DFT results

Within PBE+D3, NaAlS$_2$ [#141] is found to have a mean electron effective mass of 0.57 m_e.
Within PBEsol, GaAlP$_2$ [#115] (-0.75% [001] uniaxial strain) is found to have a static dielectric constant of 11.6.